GeSiN$_{2}$O (space group Cm, no. 8), neutral Si$_{\mathrm{Ge}}$, 30-atom cell / DFT-PBEsol / mean radial displacement of the defect's first coordination shell (positive outward) -0.098 Å / maximum host-atom displacement Δr$_{max}$ 0.180 Å